DFT results

Compound, Space group, Case, Theory, Remark, Result
wurtzite AlN, P63mc, "C-Ga pair (CN–GaAl), charge +1, spin 1, about C1 symmetry, nucleus: Al with 3 N at 1.85 to 1.86 Å and 1 C at 2.09 Å, 2.09 Å from the atom with the most spin", PBEsol on HSE06 geometries, -, ²⁷Al quadrupolar coupling constant 11.8 MHz; Voronoi spin population of the atom 0.070 electrons
alpha-Al2O3, R-3c, "interstitial Ru, charge 0, spin 1, about S6 symmetry, nucleus: Al with 6 O at 1.85 to 2.01 Å, 2.81 Å from the atom with the most spin, mean of 6 alike", hybrid DFT (HSE06), the ground state is unsure, ²⁷Al quadrupolar coupling constant -1.93 MHz; quadrupole asymmetry parameter 0.85; Voronoi spin population of the atom -0.003 electrons; p-orbital spin population in the atom's PAW sphere -0.001 electrons; integrated d spin density inside the atomic PAW sphere -0.001 electrons